Calculated properties

rev-vdW-DF2 gives Sc(N(CH3)2)2 adsorbed on Al/Sc-terminated Al3Sc(111) a minimum adsorbate–surface Sc–Al distance of 2.69 angstrom, a shortest adsorbate-surface Sc-Sc bond length of 3.40 angstrom, a minimum adsorbate–surface N–Sc distance of 2.26 angstrom, a max. Sc-N bond length (adsorbate) of 2.21 angstrom, a max. C-N bond length (adsorbate) of 1.47 angstrom and a max. Sc-C bond length (adsorbate) of 2.71 angstrom.